First-principles data

wurtzite ZnO (P6₃mc), Pd at the Zn position (Pd(Zn)), charge +2, spin 1, about C3v symmetry, nucleus: O with 3 Zn at 2.00 to 2.01 Å and 1 Pd at 2.01 Å, 2.01 Å from the atom with the most spin | r²SCAN on HSE06 geometries | ¹⁷O quadrupolar coupling constant C_Q -4.70 MHz | local spin population from Voronoi analysis -0.019 electrons
NH₃ on the (211) surface of iridium precovered with 14.6 fluorine atoms per nm², 1.09 nm² cell | rev-vdW-DF2 (remark: the layer has a lower arrangement that the search missed) | nearest-neighbour N_ads–Ir_surf distance 2.11 angstrom | N–H bond distance in the adsorbate 1.03 angstrom
alpha-Al₂O₃, C at the Al position (C(Al)), charge -1 | PBEsol | on-site IFC of C (softest axis) 9.8 eV/Å² | on-site IFC of C (intermediate axis) 12.3 eV/Å² | on-site spring constant k_max of carbon in the direction of greatest stiffness 39.6 eV/Å²
gaseous Ti(C5Me5)(OMe)3, name: trimethoxo(pentamethylcyclopentadienyl)titanium | G0W0@ωB97X-D3(BJ)//ωB97X-D3(BJ) (remark: not checked against measurements) | ionization energy of occupied level 7, counted from the highest, degenerate levels grouped 11.7 eV | ionization energy of occupied level 8, counted from the highest, degenerate levels grouped 11.8 eV | ionization energy of occupied level 9, counted from the highest, degenerate levels grouped 12.6 eV | ionization energy of occupied level 10, counted from the highest, degenerate levels grouped 13.3 eV | ionization energy of occupied level 11, counted from the highest, degenerate levels grouped 13.6 eV | ionization energy of occupied level 12, counted from the highest, degenerate levels grouped 13.8 eV
antipolar orthorhombic (Pbca) HfO2 with Sc on 12.5% of the cation sites and compensating vacancies on 3.12% of the O sites, clamped to the polar phase's (111) plane at 0% biaxial strain, in its own lowest orientation, one quasi-random Hf28Sc4O62 cell | r2SCAN (remark: not checked against measurements) | pseudocubic short-axis length 5.038 angstrom | b_pc (a_pc ≤ b_pc ≤ c_pc) 5.067 angstrom | max(a_pc, b_pc, c_pc) 5.217 angstrom
monoclinic HfO2 (P21/c), Si on Hf's site next to interstitial Cu, charge -1, atom: Si with 3 O at 1.68 to 1.73 Å and 1 Cu at 2.16 Å, part of the defect | HSE06 ΔSCF on r²SCAN geometries (remark: such values missed their lab check; the frozen core may make Si's shifts 10 to 20% too large) | Si 2p binding energy minus that of silicon substituting for hafnium in charge state 0 -2.93 eV
fifth transition state in the aqueous cleavage of the Si-N bond of Si(NH2)2F-N(SiH3)2 (a cluster model of silicon nitride) by water (helped by NH3), 3 further explicit waters, etchant at 1 mol/L, associative path; at this point: Si-O forms | B3LYP-D4/C-PCM | distance between the central Si and the leaving N 1.757 angstrom | magnitude of the imaginary vibrational frequency 128 1/cm | length of the forming Si–O bond 2.879 angstrom | entering group–reaction centre–leaving group angle 178 °
N2 adsorbed on a free monolayer of WS2, coverage 0.72 per nm², intact | r²SCAN+rVV10 (remark: not checked against measurements) | adsorption energy (negative if bound) -0.09 eV
Ni2 Si1 (Pnma), Mo at the Ni position (Mo(Ni)), the lowest of the inequivalent sites, rich limits set by the pure elements or spontaneous vacancies, ignoring other compounds | PBEsol on r²SCAN geometries (remark: not checked against measurements) | Mo impurity formation energy in the Ni-rich limit, referenced to bulk Mo 1.10 eV | Mo impurity formation energy in the Si-rich limit, referenced to bulk Mo 0.16 eV
SiO₂ on (001)-oriented Si with 1.5% compressive biaxial strain applied, Si atom (bonded to 3 Si at 2.34 to 2.40 Å; 3.5 Å from the defect's centre; 7.6 Å into the Si from the interface) at a Si vacancy (charge -1; spin moment 1 μB; 7.7 Å into the Si from the interface) in a stack | r²SCAN ΔSCF on HSE06 geometries (remark: atoms' shifts narrowly missed their lab check; one small model of the interface; the mean of any spin-split line; the frozen core made Si's shifts 12% too large in test molecules; not converged with the cell's size) | Si 2p core-level binding-energy shift ΔE_B from the average peak position inside the pristine silicon -0.73 eV
SiH3 adsorbed on Si-terminated tetragonal MoSi2(112) precovered with 4.8 Cl per nm², 1.24 nm² cell | rev-vdW-DF2 (remark: the surface itself rearranges; the layer rearranges into a higher form than its reference, and a lower one may exist) | Bader charge on the adsorbate (net) 0.18 e | work function change upon adsorption, ΔΦ -0.36 eV | maximum harmonic vibrational wavenumber of the adsorbate 2162 1/cm
an O vacancy with added Cl near the interface of Al2SiO5 on GaN(0001), 0.8 Å into the amorphous Al2SiO5 from interface 1, the Ga face, (0001), of GaN against Al2SiO5 | r2SCAN (remark: one site in one model; shallow levels aren't counted) | charge state stable throughout the band gap of GaN 1 e
MgF₂ bulk (P42/mnm), etch reaction MgF2(s) + CH3CN(g) → MgF2(CH3CN)(g) | rev-vdW-DF2//r²SCAN+rVV10 (remark: only r2SCAN+rVV10 has a lab check's verdict) | total reaction energy per atom removed 2.82 eV
isolated H adatom on an unsupported WSi₂N₄ monolayer | HSE06 (remark: not checked against measurements) | binding energy of the free neutral atom to the sheet (positive if bound) 0.44 eV
4H-SiC (P63mc) with Tl on 6.25% of the C sites (3.0×10²¹ cm⁻³), periodic array of neutral dopants, site beside 4 Si (hexagonal), at the undoped r2SCAN lattice, site symmetry 3m, no spin-orbit coupling | TASK on r²SCAN geometries (remark: not checked against measurements; the structure may be peculiar to so small a cell; another form is close in energy, and other methods may prefer it) | mean Tl-p state energy in the conduction band, E − E_VBM 3.48 eV | bottom of the Tl p level in the conduction band (above the valence band edge) 2.95 eV | maximum energy of the Tl p level in the conduction band, relative to the valence band maximum 3.94 eV | occupation of the Tl p-like state in the conduction band 0.0 % | share on Tl of the Tl p level in the conduction band 35 %
bare Si(100), with buckled dimers (p(2×2)), one impact of a neutral 25 eV H atom, incident along the normal, on a line that passes 1.79 Å from Si at the top and 0.84 Å from Si 1.4 Å below the top, slab at 0 K, at the moment of the greatest force on the projectile | RPBE on r²SCAN geometries (remark: not checked against measurements; the pseudopotentials make the closest collision's repulsion too low; one trajectory, not a mean) | potential energy relative to the slab at rest and the projectile at infinity 20.86 eV
amorphous In-Ga-O with In:Ga = 1:2, O atom (bonded to 3 In; 3.09 Å from the defect) at interstitial H (charge +1; as a hydroxyl; nearest metals Ga at 2.3 Å, Ga at 2.4 Å, In at 2.5 Å, Ga at 3.0 Å and In at 3.0 Å) | HSE06 on r²SCAN geometries (remark: such values missed their lab check; a learned potential made the glass) | C_Q (e²qQ/h) of ¹⁷O 5.31 MHz
SiMe4 adsorbed on fluorinated rutile SnO2(110), with 4.7 terminal F and 4.7 bridging F per nm², coverage 0.78 per nm², reacted: split into SiC2H6 (on F) and C2H6 (unbound), 2 Si-C bonds opened and 1 C-C bond formed | rev-vdW-DF2//r²SCAN+rVV10 (remark: not checked against measurements; electrons probably enter the slab's conduction band, so it's sensitive to the cell and method; depends on the slab's thickness; other products may be lower) | reactive chemisorption energy, gas-phase reference (negative = exothermic) -3.06 eV
a Si dangling bond (backed by two Si and one O) with added O near the interface of HfO2/SiO2 on Si(001), 0.6 Å into the Si from interface 1, the upper (001) face of Si against SiO2 | HSE06 (remark: one site in one model; the passivant also bonds to other atoms) | total spin magnetisation in charge state -1 0.00 Bohr magnetons | O–Si bond length, the shortest bond of the O atom, in charge state -1 1.596 angstrom | IAO-based partial atomic charge on O at total charge -1 -0.90 e
interstitial hydrogen near the interface between amorphous Al₂O₃ and monolayer WSe₂, 0.4 Å into the monolayer WSe2 from interface 2, bonded to 1 O at charge +1, bonded to 1 Al at charge -1 | HSE06+D3(BJ) (remark: one site in one model; its depth differs with its charge) | total spin magnetisation in charge state -1 0.00 Bohr magnetons | H–Al bond length, the shortest bond of the H atom, in charge state -1 1.622 angstrom | IAO-based partial atomic charge on H at total charge -1 -0.31 e
Ru2Al3 (I4/mmm), free-standing 0.63 nm diameter [110] nanowire, 10 atoms per repeat, as Al6Ru4, 300 K, current along the wire | RPBE on rescaled r²SCAN geometries (remark: not checked against measurements) | ballistic conductance for a Fermi level shift of -0.2 eV 4.78 G₀ | ballistic conductance for a Fermi level shift of -0.1 eV 4.09 G₀ | ballistic conductance for a Fermi level shift of +0.1 eV 4.70 G₀ | ballistic conductance for a Fermi level shift of +0.2 eV 5.66 G₀
a free-standing (001) film of 6 cation layers cut from antipolar orthorhombic (Pbca) ZrO2, indexed on a 10.1 × 5.3 × 5.1 Å cell, bare, doped with 1 La for Zr and 1 interstitial H per 53 Å² cell, dopants in the outermost cation layer | r²SCAN+rVV10 (remark: not checked against measurements; includes a lasting rearrangement of the host) | average ECN of La 5.1 | mean lanthanum bond length ⟨d⟩ 2.424 angstrom | average Bader charge on the lanthanum atoms 2.20 e | distance between the closest pair of La and H atoms 2.73 angstrom | avg. bond-vector change (far from dopants) 0.01 angstrom
hydrated F⁻ and NH₄⁺ cleaving the Ge-Ge bond of GeH₂(OH)-GeH₃, a cluster model of Ge, 3 further explicit waters, etchant at 1 mol/L, its parts already together, associative path | ωB97M-V/SMD//B3LYP-D4 (remark: this method missed its lab check; ωB97M-V's barriers for Ge and SiGe are far above those from measured etch rates) | overall free-energy barrier ΔG‡ (25 °C, largest climb from the reactants or any earlier minimum) 125.6 kJ/mol | log₁₀(k_TST/s⁻¹) per bond (25 °C, [preassociated etchant] = 1 M) -9.2
cubic Y2O3 (Ia-3), vacancy of Y, on the Y site with 6 O neighbours at a mean 2.28 Å, net spin 1 μB at charge -2 and 0 μB at charge -3 | DD-r²SCAN + one-dimensional multiphonon theory with HSE06 coupling (remark: one charge is never the lowest (negative U); the host also self-traps holes; from an extrapolated curve; such values missed their lab check badly, and real capture can be far faster) | direct MPE hole capture cross section at 300 K (initial charge -3) 2.1e-16 cm²
wurtzite AlN (P63mc), Ge on Al's site next to S on N's site, charge -1, spin 1/2, about Cs symmetry, nucleus: N with 4 Al at 1.81 to 2.03 Å, 2.57 Å from the atom with the most spin | PBEsol on HSE06 geometries | a_iso(¹⁴N) 5.97 MHz | ¹⁴N anisotropic hyperfine constant b (A∥ = a + 2b) 1.32 MHz | ¹⁴N NQCC -0.83 MHz | local spin population from Voronoi analysis 0.027 electrons
anatase TiO₂, H–Y defect pair (Hᵢ–Y(Ti)), charge +1, spin 1/2, about Cs symmetry, nucleus: O with 3 Ti at 1.92 to 1.99 Å, 2.69 Å from the atom with the most spin, mean of 2 alike | DD-PBE0 on HSE06 geometries (remark: a lower, rearranged state exists; the sign means little, as η is near 1) | ¹⁷O quadrupolar coupling constant C_Q 1.14 MHz
cuprite Cu₂O, N–N defect pair (N(O)–N(O)), in its lowest form at each charge | DD-r²SCAN (remark: the spin is unsure; not checked against measurements) | relaxation volume at charge +1, Fermi level at the top of the valence band -2.7 Å³ | relaxation volume for q = +1, E_F at the CBM 0.6 Å³
cyclo[C(CH₃)(SiI₂)CHCHCHCH]* → cyclo[C(CH₃)(SiI)CHCHCHCH]* + I* on the Sc/Si-terminated ScSi(010) surface (axes c < a < b) | rev-vdW-DF2 (remark: further bonds break past the saddle) | Si-I separation at the saddle point for the dissociating bond 2.90 angstrom | abs(ν_imag) at the TS, rigid slab 53 1/cm | net Bader charge of the adsorbate at the transition state -1.05 e | ΔE_ZPE‡ for the forward reaction -0.01 eV
4H-SiC (P63mc), B on C's site, 4H polytype, charge 0, nearly C3v symmetry | PBEsol at r²SCAN's lattice | B–Si separation averaged over 4 neighbours of the defect's boron atom (96-site supercell, single-k-point sampling) 1.934 angstrom
lone Mn atom adsorbed on Pt(111) with both in-plane lattice constants expanded by 3% | transition-state theory on r²SCAN+rVV10 with PBEsol's prefactor (remark: not checked against measurements; the slab's magnetism may be an artefact; only a scale, as the barrier is under 3 kT) | single-path hopping rate in the most favourable direction at 400 °C 2.1e+11 s⁻¹
amorphous indium gallium zinc oxide with an atomic ratio of In:Ga:Zn = 4:1:1, Ga atom (bonded to 5 O; 2.79 Å from the defect) at interstitial H (charge -1; as H on metal; nearest metals Zn at 1.6 Å, In at 1.9 Å, Ga at 2.8 Å, In at 2.9 Å and Ga at 3.0 Å) | LAK on r²SCAN geometries (remark: such values missed their lab check; a learned potential made the glass; usually not the lowest form at this charge; includes a lasting rearrangement of the glass) | ⁷¹Ga C_Q -16.2 MHz
Al1 In1 P2 (P-4m2), Ag at the Al position (Ag(Al)) | DD-RSH-CAM | shortest Ag–P separation, defect charge -2 2.50 angstrom | Ag dopant offset from the lattice site at q = -2 0.01 angstrom